## BaLuO₆Br (#149)
LDA results
cell volume per atom: 15.0 A^3/atom

## BaSrPtO₃ (#12)
DSH results
computed bandgap: 3.29 eV

## MgBeGe2P4 (I-4), +2% biaxial strain in the (110) plane, other dimensions held
r2SCAN results
E_strain: 9.283 meV atom⁻¹
mean biaxial stress (tension positive): 3.614 GPa

## Al4AsS3 (I4/mmm), +3.6% uniaxial strain along [001], other dimensions held
r2SCAN results
DOS within ~0.2 eV of E_F: 0.312 states/eV per atom
E_strain: 8.525 meV atom⁻¹
applied uniaxial stress (σ > 0 for tension): 4.003 GPa